Calculated properties

Formula, Space group, System, Method, Result, measured
tetragonal CsBe4Bi3, "P4/mmm, no. 123", -, r²SCAN, mass density 6.566 g/cc; mean NN distance 2.740 Å; cell parameter a 4.202 Å; length of lattice vector c 11.40 Å; average distance from the Bi site to its first coordination shell 2.611 Å, -
HfFeAuSi2, I-4m2, -, PBEsol, mass density 11.01 g/cc; mean NN distance 2.436 Å; cell parameter a 3.781 Å; length of lattice vector c 10.28 Å; mean bond length between the Au site and its 4 nearest neighbours 2.377 Å, -
TiZrW2C4, P2/m, -, r²SCAN, mass density 10.59 g/cc; mean NN distance 2.188 Å; cell parameter a 5.412 Å; cell parameter along the b axis 3.127 Å; length of lattice vector c 5.445 Å; cell angle beta (conventional cell) 109.3 °, -
trigonal ZrNb2Si2C5, "P3m1, no. 156", P3m1 order with 10% unlike pairs, r²SCAN, mass density 4.991 g/cc; mean NN distance 1.992 Å; cell parameter a 3.294 Å; length of lattice vector c 27.84 Å, -
Cu2CdSnS4, C2, -, r²SCAN, mass density 4.761 g/cc; mean NN distance 2.350 Å, "Cu2CdSnS4 (tetragonal, I-42m): density = 4.75 g/cm³"
rhombohedral HfTiSnS6, "R-3, no. 148", R-3 order with 100% unlike pairs, HSE06+D3, mass density 4.498 g/cc; mean NN distance 2.460 Å; cell parameter a 6.172 Å; length of lattice vector c 36.08 Å, -
orthorhombic Pb5Sn2Te7, "Immm, no. 71", -, r²SCAN, mass density 7.518 g/cc; mean NN distance 3.225 Å; cell parameter a 4.589 Å; cell parameter along the b axis 6.490 Å; length of lattice vector c 32.14 Å; mean bond length between the Te site and its 6 nearest neighbours 3.246 Å, -
trigonal BaSrRh2O6, "P3m1, no. 156", -, r²SCAN, mass density 6.244 g/cc; mean NN distance 2.138 Å; cell parameter a 5.671 Å; length of lattice vector c 5.030 Å; mean bond length between the Rh site and its 6 nearest neighbours 2.004 Å, -
OsS2Br12, C2/m, -, r2SCAN+rVV10, mass density 4.326 g/cc; mean NN distance 2.349 Å; cell parameter a 13.92 Å; cell parameter along the b axis 11.19 Å; length of lattice vector c 6.263 Å; cell angle beta (conventional cell) 107.3 °, -
Fe2Mn3Pt2Ni, Amm2, -, PBEsol, mass density 12.32 g/cc; mean NN distance 2.484 Å; cell parameter a 3.199 Å; cell parameter along the b axis 5.482 Å; length of lattice vector c 11.15 Å; mean bond length between the Mn site and its 13 nearest neighbours 2.654 Å, -
Cd2YPt, Cmcm, -, r²SCAN, mass density 9.722 g/cc; mean NN distance 2.844 Å; cell parameter a 4.141 Å; cell parameter along the b axis 9.854 Å; length of lattice vector c 8.521 Å; mean bond length between the Y site and its 13 nearest neighbours 3.259 Å, -
Na3Ag3As2, R-3m, -, r²SCAN, mass density 4.868 g/cc; mean NN distance 2.776 Å; cell parameter a 5.608 Å; length of lattice vector c 20.38 Å; average distance from the Na site to its first coordination shell 3.478 Å, -